DFT results

Crystal	Symmetry	Method	Calculated E_onset − Eg [eV]	Absorption threshold for vertical transitions at α = 10 μm⁻¹ [eV]	α_dir(589 nm) [per μm]	Ideal solar cell efficiency η (thickness L = 0.5 μm, direct absorption) [%]
Cu2In2SiS6	Cc	r2SCAN shifted to the HSE06 gap	0.17	2.92	3.7	23.7